{"formula": "one N2 molecule on free-standing graphene with a 16-atom hole (four rings, fused as in pyrene) whose 10 rim atoms are replaced by O", "xc": "r2SCAN+rVV10", "remark": "r2SCAN+rVV10 missed its lab check on the few such cases measured", "adsorption energy E_ads in the physisorbed state (negative when bound) [eV]": -0.113}
{"formula": "clean GaAs (111)B substrate with the (2×2) surface structure", "case": "reaction InCl(g) → InCl* (adsorption of a growth species), 1.66 nm² supercell", "xc": "rev-vdW-DF2//r2SCAN+rVV10", "remark": "not checked against measurements; a bond of the slab itself opens", "adsorption energy E_ads (negative if bound) [eV]": -0.59}
{"formula": "single CH4 molecule on free-standing monolayer hexagonal BN with a four-ring, pyrene-like nanopore of 16 missing atoms, rimmed by 10 atoms each with one H", "case": "faces of the relaxed defect differ, and one is labelled the upper face", "xc": "rev-vdW-DF2 on r2SCAN+rVV10 geometries", "remark": "r2SCAN+rVV10 missed its lab check on the few such cases measured", "adsorption energy (in its physisorption well on the way in from above, negative if bound) [eV]": -0.161}
{"formula": "atomic B on the Ni-terminated δ-Ni2Si(100) surface", "case": "lattice parameters ordered b < a < c, 1.9 atoms nm⁻² B, most stable position", "xc": "r2SCAN+rVV10 on rescaled rev-vdW-DF2 geometries", "remark": "the same calculation in rev-vdW-DF2 missed its lab check on pure metals; the clean slab may be magnetic", "B adsorbate formation energy relative to BH3(g) less 3/2 H2(g) (negative means exothermic) [eV]": -0.54}
{"formula": "atomic F on the Al-terminated θ-CuAl2(001) surface", "case": "1.4 F/nm², most stable site", "xc": "BEEF-vdW on rescaled rev-vdW-DF2 geometries", "remark": "the same calculation in rev-vdW-DF2 missed its lab check on pure metals; not fully relaxed", "E_ads of F vs. HF(g) − ½ H2(g), negative if exothermic [eV]": -1.82}
{"formula": "one HF molecule on free-standing 1L 1H-MoS2 with a closest-spaced pair of S vacancies, one in the upper and one in the lower face", "xc": "RPBE-D3(0) on r2SCAN+rVV10 geometries", "remark": "r2SCAN+rVV10 missed its lab check on the few such cases measured; the molecule can also react with the sheet", "adsorption energy E_ads in the physisorbed state (negative when bound) [eV]": -0.227}
{"formula": "lone Ar atom on free-standing graphene with a 90°-rotated C-C bond (Stone-Wales defect)", "xc": "r2SCAN+rVV10", "remark": "r2SCAN+rVV10 missed its lab check on the few such cases measured", "adsorption energy E_ads in the physisorbed state (negative when bound) [eV]": -0.109}
{"formula": "InN(000-1) surface with hydrogen adatoms", "case": "reaction InCH3(g) → InCH3* (adsorption of a growth species), H coverage of 3/4 monolayer, surface supercell of 1.30 nm²", "xc": "RPBE//r2SCAN+rVV10", "remark": "not checked against measurements", "adsorption energy E_ads (negative if bound) [eV]": -0.56}